Calculated properties

| crystal | space group | case | functional | remark | energy of H2's fragments side by side in r2SCAN [eV] |
|---|---|---|---|---|---|
| CaTh3CN3 | Pm-3m | (100) facet | r2SCAN | on the CaThN2 side of (100), next to N and Th | -0.27 |